First-principles data

formula & space group & method & result \\
\hline
In4AsSb3 & C2/m & PET-OMat-S (machine-learned potential) & VRH shear modulus G 12.30 GPa; Young's modulus E in the Hill approximation 33.87 GPa; Poisson's ratio (Voigt–Reuss–Hill average) 0.377; speed of sound (longitudinal, polycrystalline) 3.031 km s⁻¹; v$_{t}$ (polycrystal) 1.347 km s⁻¹; Debye temperature from elastic constants 149.8 K \\
W$_{5}$Ag$_{2}$ & C2/m & PET-OMAD-S (machine-learned potential) & VRH shear modulus G 72.35 GPa; Young's modulus E in the Hill approximation 196.4 GPa; Poisson's ratio (Voigt–Reuss–Hill average) 0.357; speed of sound (longitudinal, polycrystalline) 4.389 km s⁻¹; v$_{t}$ (polycrystal) 2.068 km s⁻¹; Debye temperature from elastic constants 275.5 K \\
CaPtO$_{3}$ & P6$_{3}$22 & SevenNet-0 (machine-learned potential) & VRH shear modulus G 30.26 GPa; Young's modulus E in the Hill approximation 81.60 GPa; second-order elastic constant C$_{11}$ 119.2 GPa; second-order elastic constant C$_{12}$ 69.94 GPa; second-order elastic constant C$_{13}$ 69.78 GPa; second-order elastic constant C$_{33}$ 155.0 GPa \\
Cd2HgSeTe2 & Cmc21 & PBEsol & VRH shear modulus G 13.75 GPa; Young's modulus E in the Hill approximation 37.37 GPa; Poisson's ratio (Voigt–Reuss–Hill average) 0.358; speed of sound (longitudinal, polycrystalline) 3.091 km s⁻¹; v$_{t}$ (polycrystal) 1.452 km s⁻¹; Debye temperature from elastic constants 152.9 K \\
CdZn$_{4}$S$_{2}$Te$_{3}$ & Cm & Stillinger-Weber (force field) & VRH shear modulus G 29.90 GPa; Young's modulus E in the Hill approximation 79.03 GPa; Poisson's ratio (Voigt–Reuss–Hill average) 0.322; speed of sound (longitudinal, polycrystalline) 4.637 km s⁻¹; v$_{t}$ (polycrystal) 2.378 km s⁻¹; Debye temperature from elastic constants 268.4 K \\
Hf$_{2}$TiGe$_{2}$ & P4/mbm & SevenNet-l3i5 (machine-learned potential) & VRH shear modulus G 51.90 GPa; Young's modulus E in the Hill approximation 137.7 GPa; second-order elastic constant C$_{11}$ 194.6 GPa; second-order elastic constant C$_{12}$ 103.0 GPa; second-order elastic constant C$_{13}$ 102.4 GPa; second-order elastic constant C$_{33}$ 186.5 GPa \\
Nb3Mo4 & R-3 & MACE-MPA-0 (machine-learned potential) & VRH shear modulus G 78.13 GPa; Young's modulus E in the Hill approximation 213.4 GPa; second-order elastic constant C$_{11}$ 363.8 GPa; second-order elastic constant C$_{12}$ 195.5 GPa; second-order elastic constant C$_{13}$ 234.6 GPa; second-order elastic constant C$_{33}$ 324.8 GPa \\
HgZn$_{2}$S$_{2}$Se & R3m & Stillinger-Weber (force field) & VRH shear modulus G 25.86 GPa; Young's modulus E in the Hill approximation 69.74 GPa; second-order elastic constant C$_{11}$ 107.4 GPa; second-order elastic constant C$_{12}$ 58.06 GPa; second-order elastic constant C$_{13}$ 58.68 GPa; second-order elastic constant C$_{33}$ 126.3 GPa \\
BaCa$_{2}$Au$_{2}$ & I4/mmm & SevenNet-0 (machine-learned potential) & VRH shear modulus G 11.54 GPa; Young's modulus E in the Hill approximation 30.71 GPa; second-order elastic constant C$_{11}$ 51.69 GPa; second-order elastic constant C$_{12}$ 22.48 GPa; second-order elastic constant C$_{13}$ 20.41 GPa; second-order elastic constant C$_{33}$ 43.94 GPa \\
Sb$_{2}$Se$_{2}$Te & C2/m & r2SCAN+D3(BJ) & VRH shear modulus G 21.38 GPa; Young's modulus E in the Hill approximation 53.06 GPa; Poisson's ratio (Voigt–Reuss–Hill average) 0.241 \\
SrYCuS3 & P21/m & PBEsol & VRH shear modulus G 35.52 GPa; Young's modulus E in the Hill approximation 89.38 GPa; Poisson's ratio (Voigt–Reuss–Hill average) 0.258; speed of sound (longitudinal, polycrystalline) 5.055 km s⁻¹; v$_{t}$ (polycrystal) 2.886 km s⁻¹ \\
Ir$_{4}$Rh$_{4}$Ni & I4/mmm & PET-OMat-S (machine-learned potential) & VRH shear modulus G 157.7 GPa; Young's modulus E in the Hill approximation 397.6 GPa; second-order elastic constant C$_{11}$ 510.6 GPa; second-order elastic constant C$_{12}$ 133.1 GPa; second-order elastic constant C$_{13}$ 192.7 GPa; second-order elastic constant C$_{33}$ 433.0 GPa \\